- Rh5IrGa6 (space group Immm): r2SCAN Ga 4p orbital occupancy per atom 2.0, occupied Ga 4p band center relative to the Fermi level -5.10 eV
- tetragonal Ag2Mg2Ba (space group I4/mmm, tetragonal): r2SCAN Ba 5p orbital occupancy per atom 6.0, occupied Ba 5p band center relative to the Fermi level -14.14 eV, Ag 4d orbital occupancy per atom 9.9, occupied Ag 4d band center relative to the Fermi level -5.11 eV